[PBEsol+D3(BJ)] monoclinic GeO2 (germanium(IV) oxide) in #15, +1% biaxial strain in the (001) plane, other dimensions held: average electron effective mass = 0.56 m0